Relaxed structures from a DFT study of Ag on Pt's site at the 1/2⟨110⟩ edge dislocation in Pt (Fm-3m)

They can include metastable forms and reference structures, such as a clean host or a free molecule. Learned potentials proposed many of the starting structures, and made any amorphous part.

The defect in the dipole's cell (AgPt743), relaxed in PBEsol with the first 504 atoms held:
744
Lattice="43.3988 0 0 0.072 27.0599 2.4003 0 0 9.6012" pbc="T T T"
Pt 17.412 1.173 0.75
Pt 43.316 1.232 0.742
Pt 14.518 1.335 0.722
Pt 2.809 1.381 0.715
Pt 5.726 1.518 0.681
Pt 11.602 1.488 0.688
Pt 8.665 1.58 0.66
Pt 23.445 7.534 0.747
Pt 37.28 7.6 0.739
Pt 20.682 7.667 0.737
Pt 40.041 7.738 0.734
Pt 17.937 7.819 0.743
Pt 42.781 7.883 0.747
Pt 40.439 1.08 0.767
Pt 26.212 7.436 0.76
Pt 28.977 7.391 0.767
Pt 31.743 7.41 0.764
Pt 34.511 7.485 0.752
Pt 2.082 8.025 0.79
Pt 15.229 7.973 0.779
Pt 12.57 8.113 0.848
Pt 4.732 8.146 0.865
Pt 9.952 8.165 0.94
Pt 7.347 8.165 0.953
Pt 4.16 3.632 1.438
Pt 13.181 3.594 1.448
Pt 7.147 3.736 1.368
Pt 10.206 3.72 1.379
Pt 38.896 3.206 1.547
Pt 18.976 3.287 1.53
Pt 16.093 3.446 1.497
Pt 41.762 3.354 1.523
Pt 1.244 3.5 1.489
Pt 21.845 3.13 1.555
Pt 36.039 3.062 1.568
Pt 27.621 9.682 1.561
Pt 30.361 9.668 1.561
Pt 33.1 9.714 1.558
Pt 24.885 9.754 1.558
Pt 35.837 9.81 1.553
Pt 22.155 9.873 1.556
Pt 38.565 9.943 1.554
Pt 19.439 10.027 1.564
Pt 41.279 10.098 1.567
Pt 16.738 10.197 1.588
Pt 0.58 10.257 1.594
Pt 3.273 10.402 1.622
Pt 14.047 10.358 1.616
Pt 5.969 10.489 1.647
Pt 11.354 10.469 1.641
Pt 41.15 17.002 1.604
Pt 0.471 17.15 1.611
Pt 16.879 17.1 1.604
Pt 14.154 17.236 1.605
Pt 3.203 17.269 1.608
Pt 5.941 17.346 1.603
Pt 11.42 17.329 1.602
Pt 8.681 17.368 1.6
Pt 8.66 10.507 1.666
Pt 8.688 5.866 1.974
Pt 5.533 5.843 2.118
Pt 2.531 5.758 2.249
Pt 11.842 5.82 2.151
Pt 20.533 5.422 2.327
Pt 37.377 5.354 2.34
Pt 40.203 5.492 2.32
Pt 17.694 5.571 2.301
Pt 43.044 5.632 2.295
Pt 14.817 5.712 2.26
Pt 4.418 26.31 2.348
Pt 31.757 5.147 2.376
Pt 26.166 5.177 2.37
Pt 34.561 5.232 2.36
Pt 23.356 5.284 2.35
Pt 20.851 12.245 2.371
Pt 37.163 12.164 2.366
Pt 39.872 12.318 2.374
Pt 18.147 12.415 2.383
Pt 42.578 12.48 2.388
Pt 1.885 12.632 2.4
Pt 15.444 12.582 2.395
Pt 4.597 12.744 2.408
Pt 12.735 12.714 2.404
Pt 7.311 12.796 2.412
Pt 10.022 12.786 2.411
Pt 15.608 19.448 2.42
Pt 42.407 19.356 2.429
Pt 1.774 19.486 2.419
Pt 4.543 19.587 2.405
Pt 7.31 19.64 2.396
Pt 10.076 19.632 2.397
Pt 12.842 19.562 2.407
Pt 39.183 25.865 2.411
Pt 18.806 25.957 2.397
Pt 42.058 26.018 2.387
Pt 15.921 26.121 2.374
Pt 1.537 26.17 2.368
Pt 13.036 26.275 2.353
Pt 1.36 1.307 3.129
Pt 15.967 1.255 3.136
Pt 13.063 1.415 3.107
Pt 4.264 1.453 3.1
Pt 10.136 1.548 3.07
Pt 7.193 1.566 3.065
Pt 35.895 7.538 3.145
Pt 22.062 7.597 3.141
Pt 19.306 7.742 3.137
Pt 38.662 7.667 3.135
Pt 41.415 7.81 3.138
Pt 39.002 1.004 3.178
Pt 18.854 1.091 3.163
Pt 41.877 1.156 3.155
Pt 27.594 7.406 3.165
Pt 30.36 7.392 3.167
Pt 33.126 7.441 3.159
Pt 24.828 7.48 3.154
Pt 16.577 7.897 3.157
Pt 0.738 7.955 3.165
Pt 13.893 8.047 3.209
Pt 3.413 8.092 3.224
Pt 38.496 14.54 3.175
Pt 19.528 14.634 3.18
Pt 41.202 14.703 3.189
Pt 16.824 14.803 3.191
Pt 0.512 14.858 3.198
Pt 14.113 14.948 3.196
Pt 3.228 14.984 3.2
Pt 11.395 15.045 3.199
Pt 5.949 15.063 3.201
Pt 8.673 15.086 3.201
Pt 40.861 21.53 3.245
Pt 17.132 21.625 3.233
Pt 0.288 21.669 3.225
Pt 3.105 21.793 3.205
Pt 14.31 21.76 3.21
Pt 5.91 21.883 3.187
Pt 8.705 21.911 3.182
Pt 11.502 21.864 3.191
Pt 6.042 8.174 3.312
Pt 11.258 8.158 3.294
Pt 8.649 8.152 3.365
Pt 5.642 3.694 3.805
Pt 8.679 3.743 3.753
Pt 11.704 3.664 3.817
Pt 20.412 3.208 3.944
Pt 40.328 3.28 3.936
Pt 17.537 3.367 3.915
Pt 43.2 3.428 3.908
Pt 14.642 3.522 3.876
Pt 2.696 3.568 3.866
Pt 37.467 3.132 3.958
Pt 26.252 9.711 3.96
Pt 28.991 9.667 3.962
Pt 31.731 9.684 3.96
Pt 23.519 9.808 3.956
Pt 34.469 9.757 3.956
Pt 20.795 9.947 3.958
Pt 37.202 9.873 3.952
Pt 39.924 10.019 3.959
Pt 18.087 10.111 3.975
Pt 42.631 10.178 3.98
Pt 1.927 10.334 4.009
Pt 15.392 10.281 4.002
Pt 12.701 10.422 4.028
Pt 4.62 10.455 4.034
Pt 39.795 16.923 3.995
Pt 18.236 17.021 3.999
Pt 42.508 17.078 4.01
Pt 1.836 17.214 4.011
Pt 15.518 17.173 4.006
Pt 4.572 17.314 4.006
Pt 12.788 17.289 4.004
Pt 7.311 17.365 4.002
Pt 10.051 17.356 4.001
Pt 42.165 23.816 4.018
Pt 15.818 23.917 4.005
Pt 1.624 23.961 3.997
Pt 4.471 24.086 3.977
Pt 12.964 24.055 3.982
Pt 7.304 24.162 3.959
Pt 10.127 24.151 3.961
Pt 7.317 10.505 4.061
Pt 10.005 10.495 4.056
Pt 7.119 5.864 4.41
Pt 10.266 5.852 4.442
Pt 4.008 5.808 4.603
Pt 13.348 5.773 4.622
Pt 21.946 5.351 4.739
Pt 38.789 5.422 4.731
Pt 19.116 5.496 4.715
Pt 16.263 5.643 4.684
Pt 41.62 5.563 4.709
Pt 1.079 5.698 4.677
Pt 11.596 26.341 4.74
Pt 5.856 26.368 4.736
Pt 8.725 26.417 4.723
Pt 27.565 5.142 4.778
Pt 30.359 5.126 4.781
Pt 24.762 5.225 4.761
Pt 33.158 5.183 4.77
Pt 35.968 5.289 4.751
Pt 35.806 12.097 4.764
Pt 22.205 12.166 4.768
Pt 38.518 12.239 4.769
Pt 19.498 12.329 4.777
Pt 41.225 12.399 4.781
Pt 16.796 12.501 4.79
Pt 0.532 12.559 4.795
Pt 3.24 12.694 4.805
Pt 14.09 12.654 4.8
Pt 5.954 12.777 4.811
Pt 8.666 12.799 4.812
Pt 11.379 12.758 4.808
Pt 41.029 19.284 4.829
Pt 0.39 19.424 4.825
Pt 16.989 19.379 4.824
Pt 3.159 19.541 4.813
Pt 14.225 19.51 4.814
Pt 5.927 19.62 4.8
Pt 8.693 19.644 4.795
Pt 11.458 19.604 4.801
Pt 40.621 25.941 4.799
Pt 17.364 26.039 4.785
Pt 0.098 26.094 4.778
Pt 2.978 26.243 4.759
Pt 14.478 26.2 4.764
Pt 43.316 1.232 5.543
Pt 14.518 1.335 5.522
Pt 2.809 1.381 5.516
Pt 5.725 1.518 5.482
Pt 11.602 1.488 5.488
Pt 8.665 1.58 5.461
Pt 23.445 7.534 5.547
Pt 37.28 7.6 5.54
Pt 20.682 7.667 5.538
Pt 40.041 7.738 5.535
Pt 17.937 7.819 5.544
Pt 42.781 7.883 5.548
Pt 40.439 1.08 5.568
Pt 17.412 1.173 5.55
Pt 26.212 7.436 5.561
Pt 28.977 7.391 5.568
Pt 31.743 7.41 5.564
Pt 34.511 7.485 5.552
Pt 2.082 8.025 5.591
Pt 15.229 7.973 5.579
Pt 12.57 8.113 5.649
Pt 39.849 14.621 5.582
Pt 18.177 14.72 5.586
Pt 42.556 14.782 5.594
Pt 1.869 14.926 5.6
Pt 15.47 14.881 5.594
Pt 4.588 15.03 5.601
Pt 12.755 15.003 5.598
Pt 7.311 15.082 5.602
Pt 10.034 15.073 5.6
Pt 42.275 21.6 5.635
Pt 1.698 21.734 5.615
Pt 15.719 21.695 5.622
Pt 4.509 21.844 5.595
Pt 12.904 21.818 5.6
Pt 7.308 21.906 5.583
Pt 10.102 21.896 5.585
Pt 4.732 8.146 5.665
Pt 9.952 8.165 5.741
Pt 7.347 8.165 5.753
Pt 4.16 3.632 6.238
Pt 13.181 3.594 6.249
Pt 7.147 3.735 6.168
Pt 10.206 3.72 6.18
Pt 38.896 3.205 6.348
Pt 18.976 3.287 6.331
Pt 16.093 3.446 6.298
Pt 41.762 3.354 6.324
Pt 1.244 3.5 6.29
Pt 21.845 3.13 6.356
Pt 36.039 3.062 6.368
Pt 27.621 9.682 6.362
Pt 30.361 9.668 6.362
Pt 33.1 9.714 6.358
Pt 24.885 9.754 6.358
Pt 35.837 9.81 6.354
Pt 22.155 9.873 6.356
Pt 38.565 9.943 6.354
Pt 19.439 10.027 6.365
Pt 41.279 10.098 6.368
Pt 16.738 10.197 6.388
Pt 0.58 10.257 6.395
Pt 3.273 10.402 6.422
Pt 14.048 10.358 6.416
Pt 5.969 10.489 6.448
Pt 11.354 10.469 6.441
Pt 41.15 17.002 6.404
Pt 0.471 17.15 6.412
Pt 16.879 17.1 6.404
Pt 14.154 17.236 6.406
Pt 3.203 17.269 6.409
Pt 5.941 17.346 6.404
Pt 11.42 17.329 6.403
Pt 8.681 17.368 6.401
Pt 40.733 23.742 6.43
Pt 17.25 23.84 6.417
Pt 0.196 23.89 6.408
Pt 3.049 24.027 6.387
Pt 14.389 23.989 6.393
Pt 5.89 24.133 6.367
Pt 11.543 24.111 6.371
Pt 8.715 24.169 6.358
Pt 8.66 10.507 6.466
Pt 8.688 5.866 6.775
Pt 5.533 5.843 6.918
Pt 2.531 5.758 7.05
Pt 11.842 5.82 6.951
Pt 20.533 5.422 7.128
Pt 37.377 5.354 7.141
Pt 40.203 5.492 7.121
Pt 17.694 5.571 7.102
Pt 43.044 5.632 7.095
Pt 14.817 5.712 7.061
Pt 4.418 26.31 7.148
Pt 7.292 26.408 7.126
Pt 10.159 26.393 7.129
Pt 31.757 5.147 7.177
Pt 26.166 5.177 7.171
Pt 34.561 5.232 7.161
Pt 23.356 5.284 7.151
Pt 20.851 12.245 7.172
Pt 37.163 12.164 7.166
Pt 39.872 12.318 7.175
Pt 18.147 12.415 7.183
Pt 42.578 12.48 7.188
Pt 1.885 12.632 7.2
Pt 15.444 12.582 7.196
Pt 4.597 12.744 7.208
Pt 12.735 12.714 7.205
Pt 7.311 12.796 7.213
Pt 10.022 12.786 7.211
Pt 15.608 19.448 7.22
Pt 42.407 19.356 7.229
Pt 1.774 19.486 7.22
Pt 4.543 19.587 7.206
Pt 7.31 19.64 7.197
Pt 10.076 19.632 7.197
Pt 12.842 19.562 7.208
Pt 39.183 25.865 7.211
Pt 18.806 25.957 7.197
Pt 42.058 26.018 7.188
Pt 15.921 26.121 7.175
Pt 1.537 26.17 7.169
Pt 13.036 26.275 7.153
Pt 1.36 1.307 7.93
Pt 15.967 1.255 7.937
Pt 13.063 1.415 7.907
Pt 4.264 1.453 7.901
Pt 10.136 1.548 7.87
Pt 7.193 1.566 7.866
Pt 35.895 7.538 7.946
Pt 22.062 7.597 7.942
Pt 19.306 7.742 7.938
Pt 38.662 7.667 7.936
Pt 41.415 7.81 7.938
Pt 39.002 1.004 7.978
Pt 18.854 1.091 7.963
Pt 41.877 1.156 7.956
Pt 27.594 7.406 7.965
Pt 30.36 7.392 7.967
Pt 33.126 7.441 7.959
Pt 24.828 7.48 7.954
Pt 16.577 7.897 7.957
Pt 0.738 7.955 7.966
Pt 13.893 8.047 8.01
Pt 3.413 8.092 8.025
Pt 38.496 14.54 7.975
Pt 19.528 14.634 7.98
Pt 41.202 14.703 7.989
Pt 16.824 14.803 7.991
Pt 0.512 14.858 7.998
Pt 14.113 14.948 7.997
Pt 3.228 14.984 8.001
Pt 11.395 15.045 7.999
Pt 5.949 15.063 8.002
Pt 8.673 15.086 8.002
Pt 40.861 21.53 8.046
Pt 17.132 21.625 8.033
Pt 0.288 21.669 8.025
Pt 3.105 21.793 8.005
Pt 14.31 21.76 8.011
Pt 5.91 21.883 7.988
Pt 8.705 21.911 7.982
Pt 11.502 21.864 7.991
Pt 6.042 8.174 8.112
Pt 11.258 8.158 8.095
Pt 8.649 8.152 8.166
Pt 5.642 3.694 8.605
Pt 8.679 3.743 8.554
Pt 11.704 3.664 8.617
Pt 20.412 3.208 8.744
Pt 40.328 3.28 8.737
Pt 17.537 3.367 8.716
Pt 43.2 3.428 8.709
Pt 14.642 3.523 8.676
Pt 2.696 3.568 8.667
Pt 37.467 3.132 8.758
Pt 26.252 9.711 8.76
Pt 28.991 9.667 8.763
Pt 31.731 9.684 8.761
Pt 23.519 9.808 8.757
Pt 34.469 9.757 8.756
Pt 20.795 9.947 8.759
Pt 37.202 9.873 8.753
Pt 39.924 10.019 8.759
Pt 18.087 10.111 8.775
Pt 42.631 10.178 8.78
Pt 1.927 10.334 8.809
Pt 15.392 10.281 8.803
Pt 12.701 10.422 8.828
Pt 4.62 10.455 8.834
Pt 39.795 16.923 8.795
Pt 18.236 17.021 8.799
Pt 42.508 17.078 8.81
Pt 1.836 17.214 8.811
Pt 15.518 17.173 8.807
Pt 4.572 17.314 8.806
Pt 12.788 17.289 8.805
Pt 7.311 17.365 8.802
Pt 10.051 17.356 8.802
Pt 42.165 23.816 8.819
Pt 15.818 23.917 8.805
Pt 1.624 23.961 8.798
Pt 4.471 24.086 8.777
Pt 12.964 24.055 8.782
Pt 7.304 24.162 8.76
Pt 10.127 24.151 8.762
Pt 7.317 10.505 8.862
Pt 10.005 10.495 8.857
Pt 7.119 5.864 9.211
Pt 10.266 5.852 9.242
Pt 4.008 5.808 9.403
Pt 13.348 5.773 9.423
Pt 21.946 5.351 9.539
Pt 38.789 5.422 9.531
Pt 19.116 5.496 9.516
Pt 16.263 5.643 9.485
Pt 41.62 5.563 9.51
Pt 1.079 5.698 9.477
Pt 11.596 26.341 9.541
Pt 5.856 26.368 9.536
Pt 8.725 26.417 9.523
Pt 27.565 5.142 9.578
Pt 30.359 5.126 9.581
Pt 24.762 5.225 9.562
Pt 33.158 5.183 9.57
Pt 35.968 5.289 9.551
Pt 35.806 12.097 9.564
Pt 22.205 12.166 9.569
Pt 38.518 12.239 9.57
Pt 19.498 12.329 9.577
Pt 41.225 12.399 9.581
Pt 16.796 12.501 9.59
Pt 0.532 12.559 9.595
Pt 3.24 12.694 9.605
Pt 14.09 12.654 9.601
Pt 5.954 12.777 9.611
Pt 8.666 12.799 9.613
Pt 11.379 12.758 9.609
Pt 41.029 19.284 9.63
Pt 0.39 19.424 9.626
Pt 16.989 19.379 9.625
Pt 3.159 19.541 9.613
Pt 14.225 19.51 9.614
Pt 5.927 19.62 9.6
Pt 8.693 19.644 9.596
Pt 11.458 19.604 9.602
Pt 40.621 25.941 9.599
Pt 17.364 26.039 9.586
Pt 0.098 26.094 9.578
Pt 2.978 26.243 9.559
Pt 14.478 26.2 9.565
Pt 39.849 14.621 10.383
Pt 18.177 14.72 10.386
Pt 42.556 14.782 10.395
Pt 1.869 14.926 10.4
Pt 15.47 14.881 10.395
Pt 4.588 15.03 10.401
Pt 12.755 15.003 10.398
Pt 7.311 15.082 10.402
Pt 10.034 15.073 10.401
Pt 42.275 21.6 10.436
Pt 1.698 21.734 10.415
Pt 15.719 21.695 10.422
Pt 4.509 21.844 10.396
Pt 12.904 21.818 10.4
Pt 7.308 21.906 10.383
Pt 10.102 21.896 10.385
Pt 40.733 23.742 11.23
Pt 17.25 23.84 11.217
Pt 0.196 23.89 11.208
Pt 3.049 24.027 11.188
Pt 14.389 23.989 11.194
Pt 5.89 24.133 11.167
Pt 11.543 24.111 11.171
Pt 8.715 24.169 11.158
Pt 7.292 26.408 11.927
Pt 10.159 26.393 11.93
Pt 28.937 0.62 0.828
Pt 26.07 0.704 0.808
Pt 31.8 0.661 0.818
Pt 23.184 0.847 0.792
Pt 34.681 0.781 0.802
Pt 37.564 0.928 0.787
Pt 20.296 1.01 0.774
Pt 27.666 16.525 1.517
Pt 30.365 16.504 1.509
Pt 24.974 16.627 1.54
Pt 33.056 16.575 1.531
Pt 27.538 2.891 1.593
Pt 30.36 2.871 1.598
Pt 33.191 2.942 1.584
Pt 24.701 2.99 1.574
Pt 35.749 16.691 1.555
Pt 22.284 16.771 1.564
Pt 38.443 16.843 1.583
Pt 19.589 16.938 1.59
Pt 29.035 18.836 2.191
Pt 26.437 18.891 2.288
Pt 31.629 18.861 2.258
Pt 34.262 18.935 2.34
Pt 28.962 5.125 2.381
Pt 29.001 11.945 2.364
Pt 26.277 11.994 2.365
Pt 31.726 11.964 2.363
Pt 34.447 12.042 2.363
Pt 23.56 12.098 2.366
Pt 23.79 19.004 2.363
Pt 36.936 19.068 2.397
Pt 21.098 19.152 2.409
Pt 39.656 19.211 2.425
Pt 18.365 19.304 2.425
Pt 24.605 25.634 2.446
Pt 36.3 25.718 2.436
Pt 21.693 25.795 2.422
Pt 27.534 25.488 2.474
Pt 30.453 25.46 2.485
Pt 33.385 25.572 2.46
Pt 30.369 0.626 3.226
Pt 27.502 0.65 3.219
Pt 33.249 0.72 3.214
Pt 24.62 0.775 3.204
Pt 21.737 0.928 3.184
Pt 36.126 0.853 3.195
Pt 27.651 14.245 3.158
Pt 30.365 14.228 3.157
Pt 24.937 14.33 3.16
Pt 33.08 14.283 3.157
Pt 35.79 14.392 3.164
Pt 22.23 14.467 3.169
Pt 22.835 21.336 3.293
Pt 35.132 21.27 3.317
Pt 38.022 21.39 3.27
Pt 19.964 21.476 3.257
Pt 25.815 21.228 3.392
Pt 32.095 21.19 3.457
Ag 28.96 21.146 3.557
Pt 29.016 16.519 3.909
Pt 31.708 16.535 3.918
Pt 26.321 16.566 3.927
Pt 34.403 16.625 3.943
Pt 26.121 2.933 3.985
Pt 28.949 2.866 4
Pt 31.774 2.897 3.993
Pt 34.613 2.997 3.976
Pt 23.275 3.056 3.965
Pt 23.629 16.692 3.951
Pt 37.095 16.765 3.969
Pt 20.938 16.853 3.978
Pt 39.3 23.667 4.043
Pt 18.684 23.761 4.03
Pt 33.49 23.395 4.122
Pt 24.481 23.455 4.101
Pt 36.418 23.523 4.075
Pt 21.565 23.603 4.058
Pt 27.443 23.331 4.169
Pt 30.508 23.31 4.195
Pt 27.727 18.847 4.647
Pt 30.335 18.856 4.623
Pt 25.112 18.935 4.724
Pt 32.944 18.883 4.697
Pt 30.363 11.948 4.764
Pt 24.918 12.039 4.765
Pt 27.639 11.962 4.764
Pt 33.087 11.997 4.763
Pt 35.594 18.999 4.771
Pt 22.448 19.075 4.788
Pt 38.292 19.138 4.815
Pt 19.735 19.228 4.82
Pt 34.854 25.642 4.846
Pt 23.139 25.713 4.833
Pt 37.744 25.79 4.823
Pt 20.248 25.875 4.809
Pt 28.991 25.456 4.889
Pt 31.948 25.528 4.882
Pt 26.042 25.575 4.866
Pt 28.937 0.619 5.621
Pt 26.066 0.702 5.61
Pt 31.804 0.657 5.619
Pt 23.18 0.849 5.596
Pt 34.686 0.783 5.607
Pt 37.565 0.928 5.588
Pt 20.295 1.01 5.575
Pt 29.008 14.228 5.556
Pt 31.722 14.249 5.556
Pt 26.293 14.278 5.559
Pt 34.435 14.331 5.56
Pt 23.583 14.392 5.564
Pt 20.88 14.548 5.575
Pt 37.143 14.463 5.57
Pt 18.547 21.551 5.646
Pt 24.29 21.275 5.719
Pt 36.589 21.326 5.686
Pt 21.392 21.403 5.671
Pt 39.443 21.459 5.658
Pt 33.664 21.222 5.754
Pt 27.321 21.175 5.906
Pt 30.573 21.159 5.977
Pt 27.67 16.527 6.321
Pt 30.358 16.516 6.312
Pt 24.975 16.621 6.339
Pt 33.055 16.572 6.332
Pt 27.538 2.889 6.394
Pt 30.361 2.869 6.399
Pt 33.191 2.94 6.386
Pt 24.701 2.989 6.376
Pt 35.749 16.691 6.356
Pt 22.285 16.77 6.365
Pt 38.443 16.843 6.383
Pt 19.589 16.938 6.391
Pt 20.124 23.682 6.444
Pt 25.941 23.384 6.529
Pt 23.013 23.528 6.479
Pt 34.967 23.459 6.498
Pt 37.86 23.595 6.458
Pt 28.966 23.27 6.566
Pt 32.025 23.336 6.554
Pt 29.033 18.874 6.999
Pt 26.424 18.875 7.085
Pt 31.636 18.851 7.056
Pt 34.263 18.936 7.139
Pt 28.962 5.125 7.181
Pt 29.001 11.946 7.164
Pt 26.277 11.994 7.165
Pt 31.726 11.965 7.163
Pt 34.447 12.041 7.163
Pt 23.56 12.097 7.167
Pt 23.786 19.003 7.162
Pt 36.936 19.067 7.197
Pt 21.097 19.152 7.209
Pt 39.656 19.212 7.226
Pt 18.365 19.305 7.226
Pt 36.302 25.718 7.237
Pt 21.692 25.795 7.223
Pt 27.52 25.489 7.268
Pt 30.465 25.457 7.277
Pt 24.59 25.636 7.252
Pt 33.401 25.575 7.266
Pt 27.507 0.646 8.019
Pt 30.367 0.622 8.026
Pt 33.238 0.714 8.012
Pt 24.63 0.77 8.002
Pt 21.739 0.929 7.987
Pt 36.124 0.855 7.998
Pt 27.65 14.245 7.959
Pt 30.365 14.229 7.957
Pt 24.937 14.329 7.961
Pt 33.08 14.283 7.957
Pt 35.79 14.392 7.965
Pt 22.231 14.466 7.969
Pt 22.829 21.337 8.097
Pt 35.14 21.271 8.119
Pt 38.016 21.391 8.073
Pt 19.969 21.477 8.06
Pt 25.745 21.217 8.185
Pt 32.193 21.182 8.241
Pt 28.954 21.165 8.351
Pt 29.015 16.518 8.709
Pt 31.709 16.534 8.72
Pt 26.32 16.567 8.73
Pt 34.404 16.624 8.743
Pt 26.123 2.931 8.785
Pt 28.95 2.867 8.799
Pt 31.773 2.896 8.793
Pt 34.613 2.998 8.777
Pt 23.275 3.056 8.766
Pt 23.629 16.691 8.751
Pt 37.095 16.765 8.769
Pt 20.938 16.853 8.779
Pt 39.297 23.667 8.844
Pt 18.685 23.761 8.83
Pt 27.444 23.313 8.947
Pt 33.506 23.403 8.936
Pt 24.47 23.459 8.911
Pt 36.416 23.528 8.881
Pt 21.566 23.607 8.864
Pt 30.509 23.283 8.966
Pt 27.732 18.855 9.432
Pt 30.332 18.85 9.413
Pt 25.113 18.932 9.532
Pt 32.945 18.88 9.505
Pt 30.364 11.946 9.563
Pt 24.918 12.04 9.566
Pt 27.638 11.962 9.564
Pt 33.087 11.997 9.564
Pt 35.593 18.999 9.573
Pt 22.45 19.076 9.592
Pt 38.29 19.139 9.616
Pt 19.737 19.229 9.622
Pt 23.142 25.717 9.639
Pt 37.745 25.792 9.625
Pt 20.248 25.877 9.611
Pt 28.993 25.462 9.663
Pt 31.923 25.504 9.675
Pt 26.065 25.554 9.66
Pt 34.851 25.648 9.654
Pt 29.007 14.223 10.356
Pt 31.724 14.245 10.357
Pt 26.292 14.278 10.36
Pt 34.436 14.332 10.361
Pt 23.583 14.394 10.365
Pt 20.879 14.548 10.375
Pt 37.144 14.463 10.37
Pt 18.547 21.551 10.445
Pt 24.306 21.277 10.541
Pt 36.58 21.329 10.494
Pt 21.399 21.406 10.477
Pt 39.442 21.459 10.457
Pt 27.342 21.182 10.644
Pt 33.645 21.225 10.584
Pt 30.559 21.158 10.696
Pt 20.122 23.682 11.245
Pt 25.969 23.38 11.335
Pt 23.019 23.53 11.285
Pt 34.96 23.462 11.307
Pt 37.861 23.595 11.26
Pt 28.973 23.28 11.363
Pt 31.993 23.331 11.361
